Computed values

crystal, symmetry, functional, density [g/cm³], energy above competing phases [meV/atom]
rhombohedral LiCr(CO3)2, #148, r2SCAN+U, 3.29, -53